Simulation summary

At the r2SCAN level, tetragonal Ru2PtNiAl4(110) surface (P4/mmm) (4.3 Å thick film) shows a calculated E_g of 0.00 eV.
According to PBEsol, tetragonal Hf2ZrCo3(110) surface (P4/mmm) (4.4 Å thick film) has a specific surface energy of 1.72 J/m².